Simulation summary

r2SCAN molecular dynamics predicts that one impact of a neutral 6.8 eV Xe atom on clean Pt(111) surface (impact at 30° to the surface normal on a slab at 0 K, incoming line at perpendicular distances of 0.97 and 1.60 Å from two uppermost Pt atoms, depth positive below the highest host atom and negative above) (remark: one trajectory, not a mean) has a nearest-neighbor distance of the projectile at t = 129.1 fs of 2.89 Å, a nearest-neighbor distance of the projectile at t = 165.1 fs of 3.10 Å, a nearest-neighbor distance of the projectile at t = 195.1 fs of 3.39 Å, a nearest-neighbor distance of the projectile at t = 225.1 fs of 3.73 Å, a nearest-neighbor distance of the projectile at t = 285.1 fs of 4.39 Å and a nearest-neighbor distance of the projectile at t = 315.1 fs of 4.63 Å. scalar-relativistic r2SCAN predicts that an isolated Nb⁰–Cs⁰ atom pair (lowest-lying state found, unrestricted orbitals) has a number of excess majority-spin electrons at a distance of 1.4 Å of 4, a number of excess majority-spin electrons at a distance of 1.5 Å of 4, a number of excess majority-spin electrons at a distance of 1.6 Å of 4, a number of excess majority-spin electrons at a distance of 1.8 Å of 4, a number of excess majority-spin electrons at a distance of 2 Å of 4 and a number of excess majority-spin electrons at a distance of 2.2 Å of 6. r2SCAN+rVV10 predicts that one Na atom on free-standing monolayer 1H-MoSe2 with one Se vacancy in the upper face (where it lands from above, in a periodic sheet of 80 atoms) has a highest occupied level relative to vacuum on the atom side of -4.64 eV and an absolute LUMO level on the vacuum scale, atom side of -4.03 eV. PBE0-D3(BJ)//ωB97X-D3(BJ) gives dissociative electron attachment to gas-phase TiF4(CO) yielding F⁻ and TiF3(CO) (remark: not checked against measurements) a thermodynamic energy threshold E_thr at 0 K of 2.11 eV. r2SCAN+rVV10 predicts that the etch step *Ga + *OH + HF(g) + NH3(g) → *Ga-F + H2O(g) + NH3(g) (HF turning OH into H2O, with NH3 as the proton's relay, with its F going to Ga) on a-InGaZnO4 with 6.9 OH/nm² (1.16 nm² surface cell) (remark: not checked against measurements; a higher saddle may lie on the way; one patch of a glass that a learned potential made; the product is barely a minimum; the saddle covers only a later part of the step; the saddle covers only part of the step; the surface is metastable, as it has a lower form) has a reverse activation barrier relative to the adsorbed products of 0.01 eV. transition-state theory on ωB97M-V//r2SCAN+rVV10 (no better than guessing on published processes) gives the initial uptake of dichlorobis(cyclopentadienyl)hafnium with no inhibitor on amorphous WO3 with 4.1 OH per nm² (a model of tungsten's native oxide) versus amorphous SiO2 with 4.1 OH per nm² (precursor at 10 Pa) (remark: r2SCAN+rVV10 missed its lab check on sticking probabilities; first steps on ideal surfaces, not a film's selectivity; one patch of a glass that a learned potential made; the limits are for a further step that takes 1 s or no time; the reference surface relaxed to a lower form; the slab has a lower form; this approach missed its lab check on selectivity; uptake on SiO2 may be too low; uptake on oxidised W may be too low) a lower bound on log₁₀(r_W,ox/r_SiO2) for oxidized W at 150 °C of -2.6 and an upper limit of lg(R_W,ox/R_SiO2) at T = 150 °C of -0.4. DD-r2SCAN predicts that a Li_Ga center in β-gallium(III) oxide (No. 12) (on Ga bonded to 4 O at 1.84 Å on average, magnetization 2 μB per cell at charge 0 and 1 μB per cell at charge -1) has a generalized coordinate change ΔQ, charge states 0/-1 of 2.40 amu^½ Å and a maximum displacement of any atom between the q = 0 and q = -1 geometries of 0.19 Å. ωB97X-D3(BJ) predicts that gaseous Rh(OH)3⁻ (doublet, anion of: trihydroxorhodium) has a Hirshfeld atomic charge of Rh of 0.23 e, an algebraically smallest sum of Hirshfeld atomic charges over one hydroxo ligand of -0.42 e, a highest Hirshfeld charge on an OH ligand of -0.39 e, a Hirshfeld atomic spin population of rhodium of 0.81, a lowest Hirshfeld spin population among the hydroxide ligands of -0.01 and a maximum integrated Hirshfeld spin density on one hydroxyl ligand of 0.10. optB88-vdW//rev-vdW-DF2 predicts that the reaction 1/2 [Cu(Me-amd)]2(g) + [AlCl3]2(g) + 5/2 H2(g) → CuAl2(s) + CH3CHNCH3(g) + HCN(g) + 6 HCl(g) (Me-amd: N,N'-dimethylacetamidinate) (remark: this method missed its lab check, putting depositions too far uphill) has an electronic energy of reaction of 8.75 eV, a Gibbs free energy change at 200 °C for gaseous reactants and products each at 1 bar of 5.52 eV, a Gibbs free energy change at 300 °C for gaseous reactants and products each at 1 bar of 4.90 eV and a Gibbs free energy change at 400 °C for gaseous reactants and products each at 1 bar of 4.29 eV. optB88-vdW//r2SCAN+rVV10 gives the reaction O-H* + Mo(NMe2)4 → O-Mo(NMe2)3* + HNMe2 (Mo(NMe2)4 = tetrakis(dimethylamido)molybdenum) on β-Si3N4(0001) with 6.0 OH and 6.0 NH per nm² (1.50 nm² cell) (remark: not checked against measurements; the slab has a lower form) a reaction energy including product desorption, relative to the separated reactants of -1.10 eV. r2SCAN-D4//ωB97X-D3(BJ) gives dissociative electron attachment to gas-phase S2F2 yielding SF⁻ + SF (parent molecule: disulfur difluoride) (remark: not checked against measurements) a thermodynamic energy threshold E_thr at 0 K of 1.41 eV. PBEsol gives Zn/Ti co-doped rocksalt GaN with 16.7% Zn and 16.7% Ti on the cation sites (no applied stress, one SQS realization with cell contents Ga32Zn8Ti8N48) (remark: the same calculation in HSE06 missed its lab check) a calculated energy gap (counting any defect levels) of 1.06 eV. ωB97M-V/SMD//B3LYP-D4 gives the aqueous cleavage of the Si-O bond of Si(OPO(OH)2)(OSiH3)2-OSiH3 (a cluster model of SiO2) by OH⁻ (with 3 extra explicit water molecules and 1 M etchant, via an associative route) (remark: this method missed its lab check) an electronic complexation energy (reactant complex minus separated reactants) of -161.9 kJ mol⁻¹, an electronic energy ΔE of transition state 1 (hydrogen transfer and Si–O bond formation) referenced to the free reactants of -126.8 kJ mol⁻¹, an E_elec rel. to isolated reactants (INT, adduct) of -149.8 kJ mol⁻¹, a ΔE(TS2, Si–O cleavage + H transfer) vs. separated reactants of -121.5 kJ mol⁻¹ and a ΔEel(separated reactants → product complex) of -163.1 kJ mol⁻¹. r2SCAN predicts that the F_i-Ga_In associate in bixbyite indium(III) oxide (No. 206) (defect charge -1, at the In position coordinated by 6 oxygen atoms at 2.18 Å) (remark: such values missed their lab check) has a defect-induced change in the 1s binding energy of one oxygen atom 3.4 Å from the center of the defect (initial-state model, relative to the perfect crystal) of -0.36 eV, a defect-induced change in the 1s binding energy of one oxygen atom 3.7 Å from the center of the defect (initial-state model, relative to the perfect crystal) of -0.82 eV, an initial-state O 1s core-level binding-energy shift relative to the perfect crystal (single atom 4.0 Å from the defect center, lower value of the 2 inequivalent sites at that distance) of -0.85 eV, an O 1s BE shift vs. defect-free bulk in the initial-state approximation (single atom 4.0 Å from the defect centre, higher-valued of 2 environments at this distance) of -0.23 eV and a defect-induced change in the 1s binding energy of one oxygen atom 4.5 Å from the center of the defect (initial-state model, relative to the perfect crystal) of -0.41 eV. r2SCAN+rVV10 predicts that a rearranged form of fluorinated wurtzite ZnO(10-10), with F, after adsorbing 4.5 HF per nm² (1.34 nm² cell) (remark: a rebuilt layer, which a real surface needn't reach) has a vacuum potential energy step change from the unmodified surface, relative to the deep-slab potential of -0.52 eV. r2SCAN + transition-state theory predicts that an O vacancy in amorphous In-Ga-Zn oxide (In:Ga:Zn = 1:3:2) (168-atom sample no. 6) (remark: a learned potential made the glass; not checked against measurements) has a log₁₀ Dq (cm² s⁻¹), q = +2, at 100 °C of -26.2, a log₁₀ Dq (cm² s⁻¹), q = +2, at 200 °C of -21.3, a log₁₀ Dq (cm² s⁻¹), q = +2, at 300 °C of -18.1 and a log₁₀ Dq (cm² s⁻¹), q = +2, at 400 °C of -15.8.